Crystal	Case	Method	Remark	Initial-state Ga 1s binding-energy shift (relative to its element's mean in the defect-free film) [eV]	Initial-state Ga 1s binding-energy shift (relative to the same atom without the defect) [eV]
a-InGaZnO (In:Ga:Zn = 1:4:1)	Ga atom (bonded to 4 O; 2.31 Å from the defect) at an O vacancy (charge +2; the missing O was bonded to 3 Ga; nearest metals Ga at 1.7 Å, Ga at 2.3 Å, Ga at 2.3 Å, Ga at 3.4 Å and Ga at 3.6 Å)	r²SCAN	not checked against measurements; a learned potential made the glass; without the cell's charged background, about 0.2 eV higher per unit of positive charge; with the core hole its sign may differ	0.18	0.33
amorphous In-Ga mixed oxide with a molar In-to-Ga ratio of 1:2	Ga atom (bonded to 4 O; 2.70 Å from the defect) at interstitial H (charge +1; as a hydroxyl; nearest metals Ga at 2.5 Å, Ga at 2.7 Å, Ga at 2.7 Å, In at 2.7 Å and Ga at 3.3 Å)	r²SCAN	not checked against measurements; a learned potential made the glass; without the cell's charged background, about 0.2 eV higher per unit of positive charge; with the core hole its sign may differ	0.11	0.05